amorphous In-Ga-Zn-O (In:Ga:Zn = 4:1:1), 102 O atoms, defect-free, melt-quenched sample 6 | r²SCAN (remark: not checked against measurements; a learned potential made the glass) | one-sigma scatter of initial-state 1s BE shifts among O atoms: 0.33 eV | min. O 1s ΔEB (initial state, vs. mean): -0.81 eV | highest initial-state O 1s core-level shift (CLS) with respect to the atoms' mean binding energy: 0.69 eV
β-Si3N4(0001) (clean, reconstructed surface), one impact of a neutral 5 eV O atom, incident along the normal, aimed at a point 0.1 Å from the highest Si atom, on a line that passes 0.10 Å from Si 0.6 Å below the top and 1.66 Å from N at the top, slab at 0 K, at the moment of the greatest force on the projectile | PBEsol on r²SCAN geometries (remark: not checked against measurements; one trajectory, not a mean) | E_pot relative to the resting slab plus the isolated projectile: 2.74 eV